DFT results

crystal & symmetry & case & method & remark & result \\
\hline
CuNb$_{3}$O$_{8}$ & C2/c & - & r2SCAN & - & minimum optical phonon frequency ω$_{min}$ at the Γ point (imaginary modes negative) 69.37 cm^-1 \\
CuAgZnSiSTe3 & P1 & -0.8% biaxial strain in the (001) plane & HSE06 & - & minimum optical phonon frequency ω$_{min}$ at the Γ point (imaginary modes negative) 47.07 cm^-1 \\
ZnHfO$_{3}$ & R3c & - & MACE-MPA-0 (machine-learned potential) & doubtful & minimum optical phonon frequency ω$_{min}$ at the Γ point (imaginary modes negative) 42.53 cm^-1 \\
ZrTe$_{2}$S$_{6}$ & C2/m & (001) biaxial strain, ε = -2% & PET-OMat-S+D3(BJ) (machine-learned potential) & - & minimum optical phonon frequency ω$_{min}$ at the Γ point (imaginary modes negative) 53.55 cm^-1 \\
RbNa2H3 & Immm & -0.75% uniaxial strain along [001] & LDA & - & minimum optical phonon frequency ω$_{min}$ at the Γ point (imaginary modes negative) 83.44 cm^-1 \\
Ba$_{3}$InO & Pm$\bar{3}$m & - & r2SCAN & - & minimum optical phonon frequency ω$_{min}$ at the Γ point (imaginary modes negative) 40.17 cm^-1 \\
BeZn$_{3}$TeS$_{3}$ & R3m & - & GAM & - & minimum optical phonon frequency ω$_{min}$ at the Γ point (imaginary modes negative) 76.53 cm^-1; ε$_{∞}$ (isotropic average) 5.944; zero-frequency electronic refractive index (directional average) 2.438 \\
Ga2PN & P4/mmm & -2.4% biaxial strain in the (001) plane & PBEsol & - & minimum optical phonon frequency ω$_{min}$ at the Γ point (imaginary modes negative) -244.9 cm^-1 \\